Calculated properties

Task: estimate the r2SCAN+rVV10//rev-vdW-DF2 result for the reaction Mo(NH2)I2* → Mo(NH)I2* + H* on Mo/N-terminated β-Mo2N(001) (remark: the same calculation in rev-vdW-DF2 missed its lab check; the program warned about an electronic state).
Answer: intrinsic activation energy of the surface step, from the adsorbed reactant 1.49 eV